Computed values

subsurface N interstitial in Cu(111), 2.0 N atoms/nm², most stable site 2.15 to 4.3 Å deep by BEEF-vdW on rescaled rev-vdW-DF2 geometries (remark: the same calculation in rev-vdW-DF2 missed its lab check on pure metals) → solution energy of nitrogen with respect to gaseous NH₃ less 3/2 H₂ (exothermic negative) 2.93 eV, E − E(N on surface) 0.54 eV
gas-phase reaction BiH2(iBu) → BiH + isobutane by ωB97M(2)//PBE0-D3(BJ) (remark: not checked against measurements; the products need a change of spin) → one-step enthalpy of the transition state relative to the reactants at 298 K 144.2 kJ/mol